[DFT-LDA] Cs2ScRuO6 in Fm-3m, no. 225: formation energy = -2.0 eV atom⁻¹
[r2SCAN meta-GGA] Ni3Cu2 in R-3m, no. 166: formation energy = 0.0 eV atom⁻¹
[revTPSS] CuGeBiSe in R3m, no. 160 (remark: doubtful: it includes the strain energy of another functional's geometry): formation energy = 0.1 eV atom⁻¹
[DFT (PBEsol)] Fe3RuNi8 in C2/m, no. 12: formation energy = 0.0 eV atom⁻¹
[rMS-RPBEl] Re5Ag3 in Cmm2, no. 35 (remark: doubtful: it includes the strain energy of another functional's geometry): formation energy = 0.5 eV atom⁻¹
[PBEsol+D3(BJ)] In2GaAs3 in C2/m, no. 12 (remark: doubtful: it includes the strain energy of another functional's geometry): formation energy = 0.0 eV atom⁻¹
[DFT (PBEsol)] ScPt2Ga7 in I4/mmm, no. 139: formation energy = -0.6 eV atom⁻¹
[SevenNet-l3i5 (machine-learned potential)] TiNb2NiSi4 in Pm, no. 6: formation energy = -0.5 eV atom⁻¹
[rev-vdW-DF2] NbS2 in P63mc, no. 186: formation energy = -1.2 eV atom⁻¹ [measured: NbS2 (phase not stated): formation enthalpy = -356 kJ/mol (298.15 K)]
[rVV10] C5H8BrIN2OS in P-1, no. 2: formation energy = -0.3 eV atom⁻¹
[MACE-MPA-0 (machine-learned potential)] ordered MgYRh2Sn0.5Si1.5 in P-1, no. 2, P-1 order with 42% unlike pairs: formation energy = -0.8 eV atom⁻¹
[DFT (PBEsol)] In2Al6Sb5As3 in P3m1: formation energy = -0.1 eV atom⁻¹